Simulation summary

We ran HSE06-D3(BJ)//r2SCAN+rVV10 on the reaction O-H* + Ru(tmm)(CO)3 → O-Ru(CO)3(tmm·H)* (Ru(tmm)(CO)3 = tricarbonyl(trimethylenemethane)ruthenium) at a full inhibitor layer of butanal (bound by butanal + H* → C4H9O*; 3.0 per nm²), less one molecule per cell, on hydroxylated m-ZrO2(-111) with 4.5 × 10¹⁴ bridging OH/cm² (cell footprint 1.33 nm²) (remark: not checked against measurements; from a constrained structure, not a true saddle; the true top may be higher) and found that its saddle-point energy relative to the isolated reactants is 0.14 eV, its barrier height measured from the adsorbed state is 1.18 eV and its shift of the transition-state energy by the inhibitor, inhibited less uninhibited surface, each at its best site is -0.05 eV. We ran rev-vdW-DF2//r2SCAN+rVV10 on the reaction O-H* + MoO2Cl2 → O-MoO2Cl* + HCl at a full inhibitor layer of (dimethylamino)trimethylsilane (bound by SiMe3(NMe2) + H* → SiC3H9* + C2H7N; 2.5 per nm²), less one molecule per cell, on α-cristobalite SiO2(101) surface with a single-silanol density of 4.9 nm⁻² (cell footprint 1.63 nm²) (remark: not checked against measurements) and found that its saddle-point energy relative to the isolated reactants is 0.21 eV, its barrier height measured from the adsorbed state is 0.79 eV, its reaction energy to the adsorbed products, relative to the separated reactants is -0.10 eV and its overall energy change of reaction from isolated reactants to isolated products is -0.01 eV. We ran rev-vdW-DF2//r2SCAN+rVV10 on the reaction HfCp(NMe2)3 → C11H22HfN3* + H* (by C-H scission; HfCp(NMe2)3 = (cyclopentadienyl)tris(dimethylamido)hafnium) at a full inhibitor layer of 1,3-dimethylimidazol-2-ylidene (bound by IMe → C5H7N2* + ½ H2; 3.4 per nm²), less one molecule per cell, on clean tungsten (110) surface (cell footprint 1.48 nm²) (remark: not checked against measurements) and found that its saddle-point energy relative to the isolated reactants is -0.40 eV, its shift of the transition-state energy by the inhibitor, inhibited less uninhibited surface, each at its best site is 2.27 eV and its reaction energy to the adsorbed products, relative to the separated reactants is -1.41 eV. When the reaction O-H* + HfCp(NMe2)3 → O-Hf(C5H5)(NMe2)2* + HNMe2 (HfCp(NMe2)3 = (cyclopentadienyl)tris(dimethylamido)hafnium) at a full inhibitor layer of trichloro(propyl)silane (bound by Si(nPr)Cl3 + H* → SiC3H7Cl2* + HCl; 2.5 per nm²) on a-HfO2 (6.7 OH/nm²) (cell footprint 1.19 nm²) is calculated with optB88-vdW//r2SCAN+rVV10 (remark: not checked against measurements; a higher saddle may lie on the way; a spectator ligand has slipped on or left its metal; an unconfirmed saddle; one patch of a glass that a learned potential made), the saddle-point energy relative to the isolated reactants is 1.61 eV, the barrier height measured from the adsorbed state is 2.69 eV and the shift of the transition-state energy by the inhibitor, inhibited less uninhibited surface, each at its best site is 3.34 eV. We ran HSE06-D3(BJ)//r2SCAN+rVV10 on the reaction O-H* + MoO2Br2 → O-MoO2Br* + HBr on a-Ta2O5 (4.7 OH/nm²) (cell footprint 1.27 nm²) (remark: r2SCAN+rVV10 missed its lab check on barriers; a lower path may exist; one patch of a glass that a learned potential made; the slab has a lower form) and found that its saddle-point energy relative to the isolated reactants is -1.15 eV. We ran rev-vdW-DF2//r2SCAN+rVV10 on the reaction HfCp(OMe)3 → Hf(C5H5)(OMe)2* + OMe* (HfCp(OMe)3 = (cyclopentadienyl)trimethoxohafnium) at a full inhibitor layer of butanethiol (bound by BuSH → C4H9S* + ½ H2; 5.7 per nm²) on bare Ru(0001) (1.57 nm² cell) (remark: not checked against measurements; a structure isn't fully relaxed; from a constrained structure, not a true saddle) and found that its saddle-point energy relative to the isolated reactants is 6.47 eV, its barrier height measured from the adsorbed state is 6.92 eV and its shift of the transition-state energy by the inhibitor, inhibited less uninhibited surface, each at its best site is 8.32 eV. We ran optB88-vdW//r2SCAN+rVV10 on the reaction Mo(MeCp)(CO)2(NO) → Mo(MeCp)(CO)(NO)* + CO (Mo(MeCp)(CO)2(NO) = dicarbonyl(methylcyclopentadienyl)(nitrosyl)molybdenum) at a full inhibitor layer of acetylacetone (enol) (bound by Hacac + NH2* → C5H7O2* + NH3; 3.4 per nm²), less one molecule per cell, on amorphous Si3N4 with 4.3 NH2 and 4.3 NH per 100 Å² of surface (cell footprint 1.16 nm²) (remark: not checked against measurements; an unconfirmed saddle; its edge-sharing tetrahedra may be unusually reactive; one patch of a glass that a learned potential made; the slab has a lower form) and found that its saddle-point energy relative to the isolated reactants is 1.37 eV, its barrier height measured from the adsorbed state is 2.40 eV and its shift of the transition-state energy by the inhibitor, inhibited less uninhibited surface, each at its best site is 1.10 eV. When the reaction [C5H7O2]* + Ru(EtCp)2 → EtCp* + [C5H7O2]Ru(EtCp)* (Ru(EtCp)2 = bis(ethylcyclopentadienyl)ruthenium) at a full inhibitor layer of acetylacetone (enol) (bound by Hacac → C5H7O2* + ½ H2; 3.3 per nm²) on clean molybdenum (110) surface (cell footprint 1.54 nm²) is calculated with rev-vdW-DF2//r2SCAN+rVV10 (remark: not checked against measurements; from a constrained structure, not a true saddle), the saddle-point energy relative to the isolated reactants is 4.99 eV and the barrier height measured from the adsorbed state is 5.56 eV. When the reaction [C5H4N]* + Ru(EtCp)2 → EtCp* + [C5H4N]Ru(EtCp)* (Ru(EtCp)2 = bis(ethylcyclopentadienyl)ruthenium) at a full inhibitor layer of pyridine (bound by pyridine → C5H4N* + ½ H2; 4.7 per nm²) on clean copper (111) surface (cell footprint 1.48 nm²) is calculated with rev-vdW-DF2//r2SCAN+rVV10 (remark: not checked against measurements; from a constrained structure, not a true saddle), the saddle-point energy relative to the isolated reactants is 5.97 eV and the barrier height measured from the adsorbed state is 6.50 eV. We ran r2SCAN on r2SCAN+rVV10 geometries on the reaction Si-O + HCl → Si-Cl + H-O of one molecule with one Si-O bond in organosilicate glass (SiCOH) with CH3/Si = 2/3 (Si27C18O45H54 model) (scissile bond of 1.65 Å chosen to give a low-energy transition structure, attacked Si center bearing 3 O and 1 C, departing O 2-fold coordinated by Si with a bond angle of 127°) (remark: barely checked against measurements; the glass is a bond-switching model; probably about 0.2 eV too low, to judge by coupled cluster on molecules) and found that its reaction barrier measured from the free molecule and the empty glass is 0.98 eV and its activation barrier ΔE‡ referenced to the molecule's most stable precursor state at the bond is 0.97 eV. When the reaction Si-OH + HF → Si-F + H2O of one molecule with one Si-OH bond in SiO2 glass with six Si atoms per OH group (represented by Si36O75H6) (single typical site, bond length 1.61 Å, target Si coordination: 4 O, leaving O coordination: 1 H and 1 Si, angle to the bond at O: 127°) is calculated with PBE0-D3(BJ) on r2SCAN+rVV10 geometries (remark: barely checked against measurements; the glass is a bond-switching model; probably about 0.2 eV too low, to judge by coupled cluster on molecules; the highest of 2 saddles), the reaction barrier measured from the free molecule and the empty glass is 0.74 eV and the activation barrier ΔE‡ referenced to the molecule's most stable precursor state at the bond is 1.19 eV. We ran optB88-vdW//r2SCAN+rVV10 on the reaction O-H* + MoF6 → O-MoF5* + HF on TiN(111) + 1 ML O (next-layer N sites) + 1/3 ML H (on O) (cell footprint 0.93 nm²) (remark: r2SCAN+rVV10 missed its lab check on barriers) and found that its saddle-point energy relative to the isolated reactants is -0.65 eV.